Formula & Symmetry & System & Theory & Result \\
\hline
TbGa$_{3}$ & P6$_{3}$/mmc & - & DFT-r2SCAN & modulus of rigidity 48 GPa; Young's modulus 120 GPa \\
TaV$_{2}$C & P6$_{3}$/mmc & (10$\bar{1}$0) surface plane & DFT-r2SCAN & surface energy 2.7 J/m² \\
AlB2-type DyGa$_{2}$ & - & - & DFT-r2SCAN & theoretical density 8.12 g/cm^3; formation energy with respect to competing phases -76 meV atom⁻¹; Fermi-level density of states 0.35 per eV per atom \\
Na$_{2}$VO$_{3}$ & C2/m & (10$\bar{1}$) surface plane & HSE06, as a correction to r²SCAN+rVV10 & ionisation potential at the HSE06 level 4.67 eV; HSE06 electron affinity of the most stable surface 1.71 eV \\
Ba2NiZr3F20 & P1 & - & DFT-r2SCAN & net magnetization 0.0 μB/atom \\
Li2PtGe2 & Immm & - & DFT-r2SCAN & net magnetization 0.0 μB/atom \\
MgNb3Ru4 & I4/mmm & - & DFT-r2SCAN & theoretical band-gap energy 0.0 eV \\
Tl$_{2}$PbZrSe$_{4}$ & C2/c & - & r²SCAN+rVV10 & bulk modulus B$_{0}$ 44 GPa \\
LaCo$_{2}$Ge$_{2}$ & I4/mmm & - & DFT-r2SCAN & majority-minus-minority spin polarisation of the current 0.00 %; lowest plasma frequency ω$_{p}$ along any direction 2.85 eV; ħω_p (largest principal component) 3.53 eV; resistivity–MFP product 17.3 10⁻¹⁶ Ω m²; ρλ along the best axis 13.9 10⁻¹⁶ Ω m²; resistivity × electron MFP, worst axis 19.7 10⁻¹⁶ Ω m² \\
Ca$_{2}$Hg & Pnma & - & r²SCAN+rVV10 & modulus of rigidity 14 GPa; Young's modulus 36 GPa \\
Cu$_{2}$GaBS$_{4}$ & I$\bar{4}$ & neutral V$_\text{S}$, sulfur chemical potential at its upper limit & DFT-r2SCAN & defect formation energy 2.8 eV \\
L12 CrPt$_{3}$ & Pm$\bar{3}$m & - & DFT-r2SCAN & formation energy -0.3 eV/atom \\
TeSe$_{3}$O & P1 & - & r²SCAN+rVV10 & modulus of rigidity 11 GPa; Young's modulus 26 GPa \\
CsAs$_{3}$O$_{8}$ & C2/c & - & r²SCAN+rVV10 & modulus of rigidity 29 GPa; Young's modulus 77 GPa \\
Cu2GaAlS4 & I-4 & - & DFT-HSE06 & theoretical minimum direct energy gap 2.61 eV; theoretical SOC-corrected band gap 2.61 eV \\
Ba3In4O9 & R32 & - & DFT-r2SCAN & degree of elongation of the equilibrium particle shape 1.16; flatness of the equilibrium crystal shape 1; area fraction of the dominant facet family in the Wulff shape 57 %; average surface energy of the equilibrium crystal shape 0.90 J/m²; E$_{f}$ of a 5 nm nanoparticle -2.123 eV/atom; Wulff crystal sphericity 0.919 \\